First-principles data

Calculations on rhombohedral LaScAl2N4 (R-3m) with PET-OMat-S (machine-learned potential) yield a lowest ω_opt(Γ) (< 0 if imaginary) of 42.71 1/cm.